First-principles data

* Rb$_2$AgCl$_7$ (010) (No. 12), 6.9 Å thick layer: r²SCAN+D3(BJ)-ATM ionization energy 7.2 eV
* BaMgCu (100) (No. 129), 6.5 Å thick layer: PET-MAD-S 1.6 (machine-learned potential) surface energy 0.7 J/m2
* ordered Hf$_{0.5}$Zr$_{0.5}$O$_2$ (No. 109), neutral O vacancy defect (site 3 of 5), 48-atom host supercell: DFT (LDA) calculated widest gap near the Fermi level 2.654 eV, calculated gap between filled and empty levels 1.138 eV
* Cs$_2$KIrH$_6$ (110) (No. 225), 9.3 Å thick layer: DFT-HSE06 distance between the film's outermost nuclei 8.540 Å, shortest distance between two atoms 1.653 Å